Calculated properties

formula, symmetry, system, theory, remark, net spin moment [μB per atom]
CoCr2Ge, "F-43m, no. 216", -, LDA (VWN), doubtful, 0.27
TiCo2Si, Fm-3m, "(110) surface, 4.0 Å film", PBEsol+SOC, doubtful, 0.00
Ir4Mn, "I4/m, no. 87", "(001) face, 7.6 Å slab", BLYP, not the ground state, 0.60
MnPrSi, "P4/nmm, no. 129", -, HSE06 hybrid DFT, -, 1.48